Computed values

Formula  Symmetry  System  Functional  Remark  Isotropic ²⁷Al HFCC [MHz]  ²⁷Al dipolar hyperfine coupling b (A∥ = a_iso + 2b) [MHz]
2H-AlN  -  B substitutional on Al paired with a Ga substitutional on Al, charge +1, spin 1/2, about C1 symmetry, nucleus: Al with 4 N at 1.86 to 1.88 Å, 1.88 Å from the atom with the most spin, the lower in isotropic coupling's size of 2 such  r2SCAN on HSE06 geometries  the isotropic part lacks core polarization  -29.0  0.93
corundum (Al2O3)  -  N substitutional on O paired with Cu in an interstitial position, charge +2, spin 1, about C1 symmetry, nucleus: Al with 5 O at 1.83 to 1.99 Å and 1 N at 2.03 Å, 3.65 Å from the atom with the most spin  HSE06  the isotropic part lacks core polarization  5.53  1.66
monoclinic ZrO2  -  Al substitutional on Zr paired with an O vacancy defect, charge +2, spin 1/2, on the O site with 3 Zr at a mean 2.09 Å, about C1 symmetry, nucleus: Al with 5 O at 1.85 to 1.91 Å, part of the defect, 1.86 Å from the atom with the most spin  PBEsol on HSE06 geometries  the isotropic part lacks core polarization  -24.3  1.04
ordered Hf0.5Zr0.5O2  Pc  Al substitutional on Hf paired with an Y substitutional on Zr, polar orthorhombic phase, Hf and Zr in alternate (001) planes, charge -1, spin 1/2, about C1 symmetry, nucleus: Al with 6 O at 1.91 to 2.02 Å, part of the defect, 1.93 Å from the atom with the most spin  r2SCAN on HSE06 geometries  this charge is never the stable one; the isotropic part lacks core polarization  -25.2  0.81